Calculated properties

Q: What does HSE give for Y3Ni2CuAl3 in P-62m?
A: The density of states N(E) averaged over approximately EF ± 0.2 eV is 0.512 states/eV per atom.

Q: What does DFT-LDA give for SnGe3 in P-4m2 (+0.5% biaxial strain in the (001) plane)?
A: The density of states N(E) averaged over approximately EF ± 0.2 eV is 0.070 states/eV per atom, the energy relative to the unstrained structure is 0.433 meV per atom and the mean in-plane stress σ∥ (positive = tensile) is 0.495 GPa.